Computed values

[r²SCAN] ZrSnS2TeSe, sheet (remark: doubtful: it includes the strain energy of another functional's geometry): energy of mixing from ZrSnS2Se2 and ZrSnS2Te2 as such sheets = 4.113 meV/atom